Calculated properties

r2SCAN+rVV10 gives the (102) face of B2S3 (boron sulfide) (P2_1/c) (outermost layer B2S3, subsurface B2S3) an energy per unit area to cleave the crystal of 16.1 meV Å⁻² and a mean tensile surface stress (τ_11 + τ_22)/2 of -0.1 N/m.

r2SCAN with HSE06 band edges predicts that the Vac_O defect in ordered AgGa0.5Al0.5O2 (P-3m1) (site 2d at 1/3 2/3 0.08, in equilibrium with the phases into which the crystal would decompose) (remark: further charges may be stable) has a formation energy ΔE_f with the Fermi level at the center of the bandgap of 3.11 eV.

r2SCAN with HSE06 band edges predicts that the Vac_K defect in K2SrP4O12 (I-4) (remark: further charges may be stable) has a ZPL energy for electron capture by the 0 charge state of 5.61 eV, a Franck–Condon shift for electron capture at charge 0 of 1.59 eV, a mean phonon energy ħω for electron capture at q = 0 of 78 meV, a Huang–Rhys factor S (lower bound, electron capture, q = 0) of 20.4, a classical activation energy for non-radiative electron capture by a centre of charge 0 of 2.54 eV and an E_em (radiative e⁻ capture, initial charge 0) of 4.02 eV.

hybrid DFT (HSE06) predicts that Nb vacancy in Nb3Sb2Te5 (I-43m) (remark: further charges may be stable) has a double acceptor level (-1/-2) above E_v of 0.79 eV and a double acceptor level (-1/-2) below E_c of 0.46 eV.